r2SCAN predicts that WTi2LiN5 (Cm) (no spin) has a density of 6.28 g/cm³ and a cohesive energy of 5.91 eV/atom. r2SCAN predicts that Al2GeS (I-42d) has a shear modulus of 38 GPa and a Young's modulus of 97 GPa. r2SCAN+U gives MnLaBaF7 (P212121) a volume of 15.2 Å³/atom. r2SCAN+U predicts that RuTiO4 (I41md) has a theoretical least direct gap of 1.58 eV. r2SCAN+rVV10 gives Sn2Cu3O5 (P21/c) a volume of 11.4 Å³/atom. r2SCAN gives the FeSi(001) surface (P21/c) a surface energy of 1.95 J/m2. r2SCAN+U gives TiMgTeO6 (P312) a formation energy of -2.31 eV/atom. r2SCAN predicts that HfRhAg2O5 (P21) has a largest atomic moment of 0.54 μB, a magnetisation of 0.00 T, a size of the spin polarisation at Fermi level of 0.00 % and a lead of parallel spins over the best other order of -10 meV per magnetic atom. r2SCAN gives V3AlN4 (P63/mmc) a net magnetic moment of 0.00 μB/atom. r2SCAN predicts that SnIrNiMnV4 (R-3m) (remark: the magnetic order is undecided) has a largest atomic moment of 2.75 μB, a magnetisation of 0.01 T and a size of the spin polarisation at Fermi level of 36 %. r2SCAN gives CuSr4O5 (C2/m) a density of 4.68 g/cm³, an energy above competing phases of 165 meV/atom and a cohesive energy of 4.94 eV/atom. r2SCAN gives BiTi11N11 (P4/nmm) a formation energy of -1.82 eV/atom. r2SCAN+rVV10 predicts that PON (P-1) (no spin) has a density of 2.72 g/cm³ and a cohesive energy of 5.00 eV/atom. r2SCAN gives K3BI6 (C2/m) (remark: with spin-orbit coupling) an energy above competing phases of 53 meV/atom. r2SCAN gives InBa2F7 (C2/c) a formation energy of -3.64 eV/atom. r2SCAN+rVV10 predicts that WVScO7 (P21/c) has a density of 5.18 g/cm³, an energy above competing phases of 36 meV/atom and a cohesive energy of 6.56 eV/atom. r2SCAN predicts that Na5PI2 (R-3m) has a net magnetic moment of 0.00 μB/atom. r2SCAN+D4 predicts that Sb (Imma) has a net magnetic moment of 0.00 μB/atom. r2SCAN gives the (10-11) surface of AlNb2N3 (P63/mmc) a surface energy of 2.73 J/m2. r2SCAN predicts that Ga2RuNi6Mn3Sc6 (C2/m) has a volume of 14.8 Å³/atom. r2SCAN gives NiMn3 (I4/mmm) a density of 7.19 g/cm³, an energy above competing phases of 22 meV/atom, a cohesive energy of 3.71 eV/atom and a states at Fermi level of 0.59 per eV per atom. the RPA on a reaction (on r2SCAN's orbitals, with some energies from r2SCAN) predicts that half-Heusler CuMnSb (reaction: uptake_N2) (remark: from its rivals) has an energy given off on taking up N2 by the RPA of 0.51 eV per molecule. r2SCAN+rVV10 predicts that VO2(M1) has a net magnetic moment of 0.33 μB/atom. r2SCAN predicts that GaPt2Mn2Li (Pmmm) has a density of 11.15 g/cm³, an energy above competing phases of 148 meV/atom, a cohesive energy of 4.23 eV/atom and a states at Fermi level of 0.36 per eV per atom.